Computed values

With HSE, we obtain for Mg2AsN3 (Cmc21) a theoretical lowest direct band-gap energy E$_{dir}$ of 4.209 eV.
With WC, we obtain for Li2HfO3 (Cmmm) an enthalpy of formation of -2.95 eV per atom. As measured, Li2HfO3 (monoclinic, C2/c) has a formation enthalpy of -1774 kJ/mol (298 K).
Calculations on Sn$_4$Zn$_2$S$_3$Se$_3$ (P3m1, trigonal) with r²SCAN+SOC yield a volume of 31.1 A^3/atom.
With GGA-PBEsol, we obtain for SrSb$_2$SnO$_6$ (R3, rhombohedral) (+1.5% uniaxial deformation along [0001]) a lowest q = 0 optical phonon frequency ν$_{opt}$ (minus sign if imaginary) of 60.63 cm^-1, an ε$_∞$ (isotropic average) of 4.227, a polarization-averaged long-wavelength refractive index of 2.056 and a signed birefringence (n$_ε$ − n$_ω$) of -0.064.